## ZrTi2Te (zirconium titanium telluride) in No. 63
DFT-r2SCAN results
⟨V_Bader⟩(Zr): 18.9 Å³
⟨V_Bader⟩(Ti): 15.9 Å³
⟨V_Bader⟩(Te): 29.1 Å³